Calculations on CaRh$_2$Al$_2$ intermetallic (#127) with r2SCAN yield a heat of formation of -0.84 eV per atom.
Calculations on AcCoRhO$_6$ (actinium cobalt rhodium oxide) (#149) with r2SCAN+U yield a heat of formation of -1.72 eV per atom.
With r2SCAN+rVV10, we obtain for Cs$_2$MgPu$_2$Se$_6$ (cesium magnesium plutonium selenide) (#12) a heat of formation of -1.56 eV per atom.
Calculations on Rb$_5$Sb$_2$Br$_2$ (#64) with r2SCAN+rVV10 yield a heat of formation of -1.17 eV per atom.
With r2SCAN+rVV10, we obtain for ZnN$_3$H$_8$Br (#14) a heat of formation of -0.53 eV per atom.
With r2SCAN, we obtain for Zr$_2$IrGa$_2$ intermetallic (#128) a heat of formation of -0.83 eV per atom.
With r2SCAN, we obtain for WCrMn intermetallic (#74) a heat of formation of 0.20 eV per atom.
With r2SCAN, we obtain for Co$_4$RhPt$_3$ intermetallic (#12) a heat of formation of -0.05 eV per atom.
Calculations on La$_3$Co$_7$Cu$_2$ intermetallic (#166) with r2SCAN yield a heat of formation of 0.01 eV per atom.
With r2SCAN+U+rVV10, we obtain for CuSb$_2$F$_8$ (#12) a heat of formation of -2.25 eV per atom.
With r2SCAN, we obtain for YSc2P3 (P-3m1) a heat of formation of -1.73 eV per atom.
With r2SCAN, we obtain for Pd$_5$Au$_4$Zn intermetallic (#123) a heat of formation of -0.22 eV per atom.
Calculations on Mn$_6$MgBa$_{10}$O$_{24}$F$_2$ (#1) with r2SCAN+U yield a heat of formation of -2.55 eV per atom.
Calculations on C$_{14}$H$_{10}$O$_8$ (#15) with r2SCAN+rVV10 yield a heat of formation of -0.45 eV per atom.
Calculations on Ba5Pd2Au (I4/mcm) with r2SCAN yield a heat of formation of -0.51 eV per atom.
Calculations on SrPd$_4$Si$_4$ (strontium palladium silicide) (#137) with r2SCAN yield a heat of formation of -0.62 eV per atom.
Calculations on Ru6Ga5Sb (Immm) with r2SCAN yield a heat of formation of -0.28 eV per atom.
Calculations on Hf$_6$PdTe$_2$ (hafnium palladium telluride) (#189) with r2SCAN yield a heat of formation of -0.50 eV per atom.
With r2SCAN+U, we obtain for AgV$_2$P$_3$O$_{12}$ (#167) a heat of formation of -2.32 eV per atom.
Calculations on monoclinic C₉H₄N₃OSTl (P2₁/c) with r2SCAN+rVV10 yield a heat of formation of 0.09 eV per atom.
Calculations on C4H14Br4N2Pb (P-1) with r2SCAN+rVV10 yield a heat of formation of -0.44 eV per atom.
With r2SCAN+rVV10, we obtain for K3BiPu3Se8 (R-3m) a heat of formation of -1.54 eV per atom.
With r2SCAN+rVV10, we obtain for KPb2BiCl8 (P2/m) a heat of formation of -1.48 eV per atom.
With r2SCAN+rVV10, we obtain for Fr$_2$LiPmI$_6$ (francium lithium promethium iodide) (#225) a heat of formation of -1.66 eV per atom.